With PBEsol ΔSCF on r2SCAN+rVV10 geometries, we obtain for an O atom (bonded to C and Ti; one of 4 alike) of intact adsorbed Ti(OEt)4 on α-cristobalite SiO2(101) slab with single (Q3) silanols at a coverage of 4.9 nm⁻² (0.61 nm⁻² coverage) (remark: its lab check passed, but had no case like this) an O 1s BE (vs. E_vac of the adsorbate-free surface, one-point calibration to experiment) of 536.71 eV and an O 1s core-level shift with respect to the substrate line of -1.23 eV.

With PBEsol ΔSCF on r2SCAN+rVV10 geometries, we obtain for an O atom (bonded to H and C, and to 2 Hf of the surface; donating an H bond to O) of intact adsorbed MeOH on bare (001) surface of monoclinic HfO2 (0.95 nm⁻² coverage) (remark: its lab check passed, but had no case like this; the surface is metastable, as it has a lower form; at best metastable, as a reacted form is lower) an O 1s BE (vs. E_vac of the adsorbate-free surface, one-point calibration to experiment) of 539.41 eV and an O 1s core-level shift with respect to the substrate line of 3.22 eV.

Calculations on an O atom (bonded to C, and to Al of the surface) of intact adsorbed EtCOOH on clean α-Al2O3(0001) (0.73 nm⁻² coverage) with HSE06 ΔSCF on r2SCAN+rVV10 geometries (remark: at best metastable, as a reacted form is lower; less sure, as electrons probably drifted into a level that the hole pulls down) yield an O 1s BE (vs. E_vac of the adsorbate-free surface, one-point calibration to experiment) of 539.42 eV and an O 1s core-level shift with respect to the substrate line of 4.18 eV.